PBEsol on HSE06 geometries gives a Mn_Zn center in B4 zinc oxide (charge 0, spin 5/2, about C3v symmetry, nucleus: Zn with 4 O at 1.97 to 1.98 Å, 3.23 Å from the atom with the most spin, mean of 9 alike) (remark: the isotropic part lacks core polarization) a ⁶⁷Zn Fermi contact parameter a of 1.46 MHz and a ⁶⁷Zn anisotropic hyperfine constant b (A∥ = a + 2b) of 0.14 MHz. hybrid DFT (HSE06) gives a Zn_Ti center in antiferrodistortive strontium titanate (charge -1, spin 1/2, about C1 symmetry, nucleus: Zn with 6 O at 2.04 to 2.15 Å, part of the defect, 2.15 Å from the atom with the most spin) (remark: this charge is never the stable one; some of the distortion may be the host's own; the isotropic part lacks core polarization) a ⁶⁷Zn Fermi contact parameter a of -9.43 MHz and a ⁶⁷Zn anisotropic hyperfine constant b (A∥ = a + 2b) of 2.82 MHz. hybrid DFT (HSE06) gives the Hf_Al-Zn_Al associate in wurtzite aluminum nitride (charge +1, spin 1/2, about Cs symmetry, nucleus: Zn with 4 N at 1.96 to 2.19 Å, part of the defect, 2.19 Å from the atom with the most spin) (remark: the isotropic part lacks core polarization) a ⁶⁷Zn Fermi contact parameter a of -54.6 MHz and a ⁶⁷Zn anisotropic hyperfine constant b (A∥ = a + 2b) of 9.26 MHz. hybrid DFT (HSE06) predicts that the Zn_In-F_i associate in bixbyite indium oxide [Ia-3] (charge -1, spin 1/2, on the In site with 6 O at a mean 2.18 Å, about C1 symmetry, nucleus: Zn with 6 O at 2.01 to 2.28 Å, part of the defect, 2.01 Å from the atom with the most spin) (remark: the isotropic part lacks core polarization) has a ⁶⁷Zn Fermi contact parameter a of -17.6 MHz and a ⁶⁷Zn anisotropic hyperfine constant b (A∥ = a + 2b) of 0.95 MHz.